DFT results

| Formula | Space group | System | Theory | Result |
|---|---|---|---|---|
| Sr2TiSnO6 | I4/m | +2% uniaxial strain along [001] | DFT (PBE) | lattice constant a 5.622 Å; lattice constant c 8.279 Å; density 5.557 g/cm³; mean distance to the nearest neighbour 2.122 Å; shortest distance from Sr to its first shell of neighbours 2.637 Å; longest distance from Sr to its first shell of neighbours 3.127 Å |
| HfWS<sub>2</sub>Te<sub>2</sub> | No. 187 | -2% equibiaxial strain in (0001) | rev-vdW-DF2 | density of states within about 0.2 eV of the Fermi level 0.540 states/eV per atom; energy relative to the unstrained cell 11.42 meV/atom |
| MoAg | Cmmm | +2.4% biaxial strain in the (010) plane | LAK | density of states within about 0.2 eV of the Fermi level 0.703 states/eV per atom; mean Fermi velocity 5.523 10⁵ m/s |
| NiPd<sub>2</sub>Pt<sub>5</sub>Si<sub>8</sub> | No. 6 | - | DFT (PBEsol) | calculated band gap 0.00 eV |